Formula & Space group & Case & Theory & Remark & Transition level above valence band (+2/+1) [eV] & Transition level below conduction band (+2/+1) [eV] \\
\hline
wurtzite ZnO & P63mc & vacancy of O next to a vacancy of O, net spin 0 μB at charge +2 and 1 μB at charge +1 & DD-r2SCAN & one charge is never the lowest (negative U) & 2.55 & 0.80 \\